Simulation summary

Task: estimate the rev-vdW-DF2 result for N penetration into Mo(100) (N areal density 1.3 nm⁻², initial state: most stable surface site, final state: most stable subsurface site no deeper than 2.15 Å) (remark: this method missed its lab check; run without spin, though it may be magnetic).
Answer: overall barrier (without zero-point energy) 3.93 eV, zero-point correction to the barrier 0 eV and rate prefactor (300 °C) 5.2e+12 s⁻¹

Task: estimate the PBEsol result for perovskite BaTiO₃ with 4 Ba replaced by Sr and 4 Ti by Hf in a supercell of 8 formula units (one SQS supercell relaxed to zero stress, P1 symmetry, apc ≤ bpc ≤ cpc, monodomain, fixed-strain response at T = 0 K) (remark: the same calculation in r2SCAN+rVV10 missed its lab check; the cell is polar, so this may be a frozen ferroelectric's response).
Answer: mean static permittivity 61.9, static permittivity along a 58.6, static permittivity along b 68.8 and static permittivity along c 58.4